Computed values

Within DFT-PBEsol, MnZn3S2Te2 in R-3m is found to have a net magnetization of 0.62 μ_B/atom.
ZrNbO4 in #166 was studied in DFT-PBEsol, where its DOS within ~0.2 eV of E_F equals 0.989 states/eV per atom.
PdCu2Si in Amm2 was studied in PET-OMat-S (machine-learned potential) (remark: without LO-TO splitting), where its highest-frequency Γ mode without LO–TO splitting equals 334 1/cm.
Within optB88-vdW, ordered Hg0.5Zn0.5O in #166 (biaxially strained by -2.4% in the (10-10) plane) (remark: doubtful: a label or description may not fit the structure that was computed) is found to have a m_e* of 0.42 m_0.
Within DFT-PBEsol, ZrIr7 in #225 is found to have a K_0 of 340 GPa.
Within DFT-PBEsol, UAu4Al in #216 is found to have a net magnetization of 0.47 μ_B/atom.
BiMoN3 in #40 was studied in DD-r²SCANH, where its theoretical energy band gap equals 1.20 eV.
Ni3Co3Ga2 in Pmmm (+3.6% biaxial strain in the (001) plane) was studied in DFT-r2SCAN, where its net magnetization equals 0.70 μ_B/atom.
Within r²SCAN+D3(BJ)-ATM, C4H12I6O4Ta2 in #2 is found to have a hole effective mass m_h* harmonically averaged over directions of 2.162 m_0.
Within MACE-MPA-0 (machine-learned potential), CaAl2ZrO6 in #123 is found to have a Voigt–Reuss–Hill shear modulus of 128.6 GPa, a modulus of elasticity (Hill average) of 314.5 GPa, an elastic stiffness constant C11 of 344.4 GPa, an elastic stiffness constant C12 of 117.4 GPa, an elastic stiffness constant C13 of 104.6 GPa and an elastic stiffness constant C33 of 357.3 GPa.
Within DFT-HSE06, YAlCu2O2Se2 in P4mm (on the lattice of YScCu2O2Se2) (remark: doubtful) is found to have a theoretical direct band gap of 0.902 eV.
Within DFT (LDA), Ba2CdAs2 in #72 is found to have a theoretical energy band gap of 0.58 eV.
Within HISS+SOC, GaAsS4 in #82 (at the lattice parameters of InAsS4) is found to have a theoretical direct band gap of 4.031 eV, a Voigt–Reuss–Hill shear modulus of 13.95 GPa, a modulus of elasticity (Hill average) of 31.98 GPa, an elastic stiffness constant C11 of 31.26 GPa, an elastic stiffness constant C12 of -4.09 GPa and an elastic stiffness constant C13 of 13.92 GPa.
KInP2S7 in C2 (at 1 GPa) was studied in DFT-HSE06, where its m_e* equals 1.56 m_0.
Within DFT-PBEsol, 4H hexagonal metallic silver (sheared by +4.5% between the [1-100] and [11-20] axes) is found to have a DOS within ~0.2 eV of E_F of 0.271 states/eV per atom, a ⟨v_F⟩ of 13.69 10⁵ m/s, an E_strained − E_unstrained of 3.325 meV per atom and a shear component of the stress tensor of 1.703 GPa.
Within DFT-HSE06, hexagonal LiO in P63/mmc (+0.75% uniaxial strain along [1-100]) is found to have a m_e* of 0.84 m_0.
Sr4Sn3Si in Pmm2 was studied in TM, where its DOS within ~0.2 eV of E_F equals 0.450 states/eV per atom.
Within DFT-PBEsol, Ca3Ag2AsP3 in #8 is found to have a DOS within ~0.2 eV of E_F of 0.435 states/eV per atom.
Within PET-OMAD-S (machine-learned potential), ZrCd2 in #141 (-2.25% biaxial (001) strain at constant perpendicular cell length) is found to have an E_strained − E_unstrained of 13.41 meV per atom and an average in-plane stress (tensile positive) of -4.819 GPa.
Co2NiGa in P4/mmm (spins parallel) was studied in TM, where its theoretical energy band gap equals 0.00 eV.
Within DFT-PBEsol, Ni5Cu2Sn in I4/mmm is found to have a ΔH_f of -0.09 eV per atom.
Within DFT-PBEsol, Ti2CoAl5 in #123 (external pressure of 3 GPa) is found to have a theoretical energy band gap of 0.00 eV.
Within PET-MAD-S 1.6+D3(BJ) (machine-learned potential), Sr6Ca6SnSi5 in #174 (biaxially strained by +1.5% in the (0001) plane) is found to have an E_strained − E_unstrained of 3.299 meV per atom and an average in-plane stress (tensile positive) of 1.120 GPa.
Ge3Si4C3 in #8 (external pressure of 4 GPa) was studied in GFN1-xTB (tight binding) (remark: doubtful: the k-mesh, or the interpolation on it, may be too coarse), where its DOS within ~0.2 eV of E_F equals 0.052 states/eV per atom.